Calculated properties

At the SevenNet-l3i5 (machine-learned potential) level, KPrS₂ (space group R-3m, rhombohedral) ((0001) plane strained biaxially by -0.8%) shows an E_strained − E_unstrained of 0.992 meV/atom and a mean biaxial stress (tension positive) of -0.697 GPa.
According to PET-OMat-S (machine-learned potential), Ta₂Ir₅Co (space group Amm2, orthorhombic) ((001) plane strained biaxially by +1%) has an E_strained − E_unstrained of 5.356 meV/atom and a mean biaxial stress (tension positive) of 5.766 GPa.
At the SevenNet-l3i5 (machine-learned potential) level, PtPd2Zn6 (space group C2/m) (-1.5% biaxial strain in the (001) plane) shows an E_strained − E_unstrained of 2.005 meV/atom and a mean biaxial stress (tension positive) of -1.468 GPa.
According to MACE-MPA-0 (machine-learned potential), WCo₄NiSi₉ (space group R3m, rhombohedral) (-3.6% axial strain in the [1-100] direction) has an E_strained − E_unstrained of 10.18 meV/atom and a uniaxial normal stress (compression negative) of -6.746 GPa.
At the rigid-ion Morse (force field) level, Ba₃Sr₅Ti₈O₂₄ (space group P4/mmm, tetragonal) ((110) plane strained biaxially by -1.5%) shows an E_strained − E_unstrained of 6.295 meV/atom and a mean biaxial stress (tension positive) of -5.569 GPa.
According to PBEsol, YSc₄GaN₆ (space group P2/m, monoclinic) (+1.5% axial strain in the [100] direction) has an E_strained − E_unstrained of 2.501 meV/atom and a uniaxial normal stress (compression negative) of 4.728 GPa.
According to CHGNet 0.3.0 (machine-learned potential), NpPd₂Si₂ (space group I4/mmm, tetragonal) ((110) plane strained biaxially by +1.2%) (remark: not the ground state) has an E_strained − E_unstrained of 1.907 meV/atom and a mean biaxial stress (tension positive) of 1.444 GPa.
At the LDA level, Cr₃Ge (space group Fm-3m, cubic) ((111) plane strained biaxially by +1%) (remark: doubtful) shows an E_strained − E_unstrained of 3.122 meV/atom and a mean biaxial stress (tension positive) of 4.275 GPa.